DFT results

tetragonal manganese gallium germanide (Mn₄Ga₃Ge) in P4/mmm was studied in r2SCAN, where its ρ_calc equals 7.34 g/cm³, its E_compound − E_competing phases equals 28 meV/atom, its E_coh equals 3.35 eV/atom and its electronic density of states at the Fermi level N(E_F) equals 0.37 per eV per atom.
Within r2SCAN+rVV10, rhombohedral Ac₄AgGeP₃ (112̄3) in R3m is found to have a surface energy σ of 0.9 J/m².